When Rb4TlBr5 (I4/m, tetragonal) is calculated with r2SCAN+rVV10, the pressure derivative of the band gap is -52.0 meV/GPa, the calculated band gap volume deformation potential is 0.88 eV, the calculated direct band gap deformation potential ∂E_g,dir/∂ln V is 0.87 eV and the bulk modulus is 16.9 GPa. When Pd(NO3)2 (P21/c) is calculated with r2SCAN+rVV10, the stiffness coefficient c11 is 33.8 GPa, the stiffness coefficient c12 is 24.5 GPa, the stiffness coefficient c13 is 21.4 GPa, the stiffness coefficient c22 is 52.0 GPa, the stiffness coefficient c23 is 47.4 GPa and the stiffness coefficient c33 is 84.9 GPa. When HfZrMoZn (P4mm) is calculated with r²SCAN, the average interband contribution to Im(ε) in the 800–2500 nm range is 32. We ran r²SCAN on Sc5Mo2C7 (Cmmm, orthorhombic) and found that its modulus of elasticity in shear is 101 GPa, its modulus of elasticity is 255 GPa, its Poisson's ratio is 0.26, its theoretical density is 4.73 g/cc, its bulk modulus is 174 GPa and its A_U is 0.67.